Simulation summary

Compound	Space group	Case	Functional	Remark	Result	lab value
CoPtAgCu	Pmm2	on the lattice of CoNiAgCu	r2SCAN	-	net magnetic moment 0.52 μB/atom	-
RuCoIr₆	P4/mmm	at 2.5 GPa	LAK	-	density of states within about 0.2 eV of the Fermi level 1.035 states/eV per atom	-
moganite (silica)	C2/c	+0.8% biaxial strain in the (010) plane	PBEsol	-	mean electron effective mass 0.51 m_e	SiO2 (amorphous): electron mass = 0.5 m_e (film, tunnelling effective mass, thermally grown thin oxide, Fowler-Nordheim tunnelling)
carbon ditelluride (CTe₂)	P4₂/mnm	at 0.5 GPa	r2SCAN	doubtful	hole mass (harmonic mean over directions) 0.540 m_e	-